{"compound": "the intermediate in the aqueous oxidation of the Si-Si bond of SiH(OH)2-SiH3 (a cluster model of silicon) by H2O2", "system": "3 further explicit waters, etchant at 1 mol/L, multistep oxidation; at this point: adduct", "method": "ωB97M-V/SMD//B3LYP-D4", "Si-Si Wiberg bond order (bond to the leaving group)": 0.90, "intrinsic atomic orbital charge on the central Si [e]": 1.20, "intrinsic atomic orbital charge on the leaving Si [e]": 0.32}